Calculated properties

formula & space group & system & method & remark & work function Φ [eV] \\
\hline
VW$_2$ & - & (001)-oriented slab, about 13 Å thick ({110} on the underlying cubic axes), with Mo for the outermost W & DFT (PBEsol) & - & 4.63 \\
AuCdSn2 & - & (10-10) film, about 12 Å thick (on the ordered crystal's own axes), with Ge for the outermost Sn & DFT (PBEsol) & - & 4.34 \\
(100)-oriented Fe$_4$Co surface & C2/m, monoclinic & 3.5 Å film & DFT (r2SCAN) & doubtful & 4.66 \\
InGaSe2 & - & Si substituting for Ga in a sheet, 1 in 9 & DFT (PBE) & doubtful & 3.67 \\
(0001)-oriented Co$_2$Ni surface & P$\bar{3}$m1, trigonal & 12.0 Å film & DFT-LDA & - & 5.52 \\
(11$\bar{2}$0)-oriented AgCuAl$_3$ surface & P3m1, trigonal & 4.2 Å film & DFT (PBEsol) & - & 4.44 \\
TiMo2 & P21/m & (010) surface, 6.6 Å film & DFT (PBEsol) & - & 4.70 \\
(11$\bar{2}$0)-oriented Si$_2$CGe surface & P3m1, trigonal & 8.7 Å film & PBEsol+D3(BJ) & - & 4.40 \\